DFT results

Within r²SCAN, Ca4As2Se [I-42d] is found to have a calculated band gap of 2.05 eV. monoclinic IrTaO$_4$ [#14] was studied in HSE, where its formation energy equals -1.95 eV/atom. Within r²SCAN, monoclinic Ti$_3$Re$_{23}$Si$_3$ [#8] is found to have a bulk modulus of 328 GPa. Within r²SCAN, orthorhombic BeGe$_2$O$_5$ [#58] is found to have a volume of 10.4 Å³/atom. Within r²SCAN, a (20$\bar{1}$) slab of monoclinic Co$_3$Ir$_5$ [#15] is found to have an adsorption energy of H by r2SCAN of -0.60 eV, an adsorption energy of S by r2SCAN of -2.10 eV and an adsorption energy of H less that of S by r2SCAN of 1.50 eV. Within r²SCAN, monoclinic V$_4$WMo$_3$O$_{22}$ [#9] is found to have a density of 4.34 g/cm³, an energy above competing phases of 23 meV/atom and a cohesive energy of 5.80 eV/atom. Within r²SCAN, monoclinic Ni$_3$ZnSi$_4$As [#15] is found to have a formation energy of -0.30 eV/atom. The (130) surface of Ti3Ge [Cmcm] was studied in r²SCAN, where its surface energy equals 1.78 J/m2. Within r²SCAN, rhombohedral Rb$_2$SrTaO$_3$F$_3$ [#160] is found to have a formation energy of -3.24 eV/atom. monoclinic MoCrAl$_3$Si [#5] was studied in r2SCAN, at 300 K with vibrations, where its volume at 300 K with vibrations by r2SCAN equals 14.57 Å³ per atom. trigonal Fe$_5$Ni$_6$Ga [#164] was studied in r²SCAN, where its bulk modulus equals 186 GPa. tetragonal ScAlP$_2$ [#122] was studied in HSE06+D3, where its volume equals 22.2 Å³/atom.